DFT results

Crystal  Space group  Case  Method  Surface energy σ [J/m^2]
(110)-oriented AuCa2Mg surface  No. 123  10.2 Å thick layer  DFT-PBEsol  0.66